First-principles data

Compound, Symmetry, Case, Theory, Theoretical smallest direct gap [eV]
SnSSe(110) surface, "Imma, No. 74", 10.6 Å slab, HSE06@PBE, 1.364